Calculated properties

Crystal; Symmetry; System; Functional; Remark; Result
the reaction SiH3N(CH3)2* → N(CH3)2* + SiH3* on Co/Si-terminated CoSi(100) precovered with 1.9 (EtCp) per nm²; -; 1.56 nm² cell; harmonic transition-state theory on RPBE//rev-vdW-DF2; "an adsorbed state may be short-lived; it may split as it lands; only an estimate, as no saddle converged; may be too fast, as any rise to the separated fragments isn't counted"; "log10 of the rate constant of the forward reaction in s⁻¹ at 200 °C 7.5; log10 of the rate constant of the forward reaction in s⁻¹ at 300 °C 8.6; log10 of the rate constant of the forward reaction in s⁻¹ at 400 °C 9.3"
CN(a) → C(a) + N(a) over the Ni/Si-terminated NiSi(111) facet; -; -; harmonic transition-state theory on rev-vdW-DF2; this method missed its lab check on barriers; "log10 of the rate constant of the forward reaction in s⁻¹ at 200 °C -2.5; log10 of the rate constant of the forward reaction in s⁻¹ at 300 °C 0.3; log10 of the rate constant of the forward reaction in s⁻¹ at 400 °C 2.2"
the reaction Ru(EtCp)2* → Ru(cyclo[C(CH2CH3)CCHCHCH])(EtCp)* + H* on Ru(10-15) precovered with 5.9 O per nm²; -; 1.69 nm² cell; optB88-vdW//rev-vdW-DF2; "the same calculation in rev-vdW-DF2 missed its lab check on clean surfaces' barriers; the layer rearranges into a higher form than its reference, and a lower one may exist; the search may have missed a lower arrangement of the layer"; apparent activation energy relative to the gas-phase reactant -1.51 eV
bare amorphous Al2O3; -; Cl atom (bonded to Al of the surface) of reacted BCl3 (split into BCl2 (on Al and O) and Cl (on Al)), coverage 0.90 per nm²; r2SCAN on r2SCAN+rVV10 geometries; "one small patch, and a learned potential made the glass; other products may be lower"; "atoms-in-molecules (AIM) charge on Cl in the ground state -0.80 e; net Bader charge of the core-ionized chlorine atom, core-hole charge included 0.00 e; adsorbate Bader electron gain in the core-hole state (overstates charge transfer) 0.16"
gaseous P(tBu)Cl2; -; name: (tert-butyl)dichlorophosphine; G0W0@ωB97X-D3(BJ)//ωB97X-D3(BJ); -; "ionisation energy of occupied level 7, counted from the highest, degenerate levels grouped 13.6 eV; ionisation energy of occupied level 8, counted from the highest, degenerate levels grouped 13.9 eV; ionisation energy of occupied level 9, counted from the highest, degenerate levels grouped 14.4 eV; ionisation energy of occupied level 10, counted from the highest, degenerate levels grouped 14.7 eV; ionisation energy of occupied level 11, counted from the highest, degenerate levels grouped 15.6 eV; ionisation energy of occupied level 12, counted from the highest, degenerate levels grouped 16.1 eV"
bare CoSi2(111), ending in a Si-Co-Si trilayer; -; ordered monolayer of the carboxylic acid C7H6O2 (R-COOH → RCOO* + ½ H2, R = phenyl), 4.1 molecules per nm², 2 per cell; BEEF-vdW on rev-vdW-DF2 geometries; not checked against measurements; "SAM formation energy per molecule vs the unfunctionalized surface and gas-phase precursor (negative if exothermic) -1.45 eV; work function of the surface without the monolayer 5.37 eV"
Si_2O≡Si dangling bond near the Si(001)/Al2O3 interface; -; 0.6 Å into the Si from interface 1, the upper (001) face of Si against Al2O3, total charge +1, reaction: Si-H → bare Si + H in a nearby bond; r2SCAN + harmonic transition-state theory; "one path at one site in one model; only H's modes are counted; no tunnelling; the same calculation in HSE06 missed its lab check"; "kinetic isotope effect on the reverse rate constant, k_H/k_D, at 125 °C 1.9; kinetic isotope effect on the reverse rate constant, k_H/k_D, at 400 °C 1.6"
N at the O site near the SiO2-on-GaN polar-face interfaces; -; 2.6 Å into the amorphous SiO2 from interface 2, the N face, (000-1), of GaN against SiO2, at a site bonded to 2 Si, Fermi level at the VBM of GaN, against N2 molecules and O2 molecules; HISS; "one site in one model; not checked against measurements"; "formation energy of the +1 charge state 3.70 eV; formation energy of the 0 charge state 5.14 eV; formation energy of the -1 charge state 7.78 eV"
low-cristobalite SiO2(101) covered with OCH3 at an areal density of 4.9 nm⁻²; -; "surface C atom (bonded to 3 H, and to C of the adsorbate; 1.7 Å above the adsorbate-free surface's top heavy atom) beside reacted GaMe3 (split into C2H6Ga (on O) and C2H6 (with CH3 from the slab, with no bond to the surface)), coverage 0.61 per nm²"; r2SCAN on r2SCAN+rVV10 geometries; other products may be lower; "atoms-in-molecules (AIM) charge on C in the ground state 0.01 e; net Bader charge of the core-ionized carbon atom, core-hole charge included -1.08 e"
the reaction CH2CHCH* → CHCHCH* + H* on Ir(100); -; -; harmonic transition-state theory on optB88-vdW//rev-vdW-DF2; the same calculation in rev-vdW-DF2 missed its lab check on barriers; "log10 of the rate constant of the forward reaction in s⁻¹ at 200 °C 12.6; log10 of the rate constant of the forward reaction in s⁻¹ at 300 °C 12.7; log10 of the rate constant of the forward reaction in s⁻¹ at 400 °C 12.7; log10 of the backward rate constant in site⁻¹ s⁻¹ at 300 °C and unit coverages 7.1"
HfI4 + Si2Cl6 → Hf(SiCl3)I3 + SiCl3I (silylation, gas phase); -; -; transition-state theory with Eckart tunneling on r2SCAN-D4//ωB97X-D3(BJ); not checked against measurements; "log10 of the bimolecular rate constant in cm³/(molecule·s) at 100 °C (high-pressure limit) -45.0; log10 of the bimolecular rate constant in cm³/(molecule·s) at 200 °C (high-pressure limit) -38.8; log10 of the bimolecular rate constant in cm³/(molecule·s) at 300 °C (high-pressure limit) -34.8; log10 of the bimolecular rate constant in cm³/(molecule·s) at 400 °C (high-pressure limit) -31.9"
ScAl; Pm-3m, No. 221; Sb diffusing by the vacancy mechanism, on Al's site, paired with a vacancy of Al; r²SCAN; "this method missed its lab check; the whole cell distorts, so it may depend on the cell's size; an upper bound"; activation energy for diffusion with a frozen-in vacancy concentration 2.29 eV
reaction W(CH3)6* + H* → W(CH3)5* + CH4* on Si-terminated tetragonal WSi2(112) precovered with 7.2 H per nm²; -; 1.24 nm² cell; optB88-vdW//rev-vdW-DF2; the same calculation in rev-vdW-DF2 missed its lab check on clean surfaces' barriers; transition-state energy relative to that on the clean surface, both referenced to the gas phase -0.28 eV
chlorinated monoclinic HfO2(-111) with 2.3 terminal Cl per nm² and 6.9 bridging Cl per nm²; -; recoil ejection of O from the surface, kick along the outward normal to the O atom, which has 4 O-Hf bonds to the surface and lies 3.14 Å below the highest atom, 1.31 nm² cell at 0 K, one trajectory after a recoil of 13.65 eV; r2SCAN molecular dynamics; -; "maximum restoring force on the O atom 6.71 eV/Å; upward displacement of the O atom at maximum force 1.52 Å; off-normal flight angle at the point of O escape 15 deg; lateral kinetic energy of the O atom as it clears the surface 0.15 eV; total kinetic energy of the slab atoms at the moment the O comes clear 0.85 eV; maximum atomic displacement in the slab as the O atom clears the surface 0.96 Å"
clean InP(110) slab; -; "F atom (in F5W; bonded to W; F-W 1.90 Å; one of 4 alike) of the adsorbed product of the step WF6 → WF5* + F*, coverage 0.68 per nm²"; r2SCAN on r2SCAN+rVV10 geometries; the product may have lower forms; "atoms-in-molecules (AIM) charge on F in the ground state -0.68 e; range (max − min) of F 1s shifts over like atoms in the initial-state approximation 0.34 eV"
Zn/Ta co-substituted anatase TiO2 with 4 Zn and 8 Ta on the Ti sublattice per 12 f.u.; -; lowest arrangement found, stress-free, space group P-1, the ideal anatase cell's axes a ≤ b; PBEsol on r2SCAN+rVV10 geometries; not checked against measurements; "⟨Z*_aa⟩ of Ta 6.52 e; mean Ta BEC along b 7.11 e; avg. Ta Born effective charge (BEC, cc component) 5.93 e; ⟨Z*_aa⟩ of Zn 2.76 e; mean Zn BEC along b 2.47 e; avg. Zn Born effective charge (BEC, cc component) 2.72 e"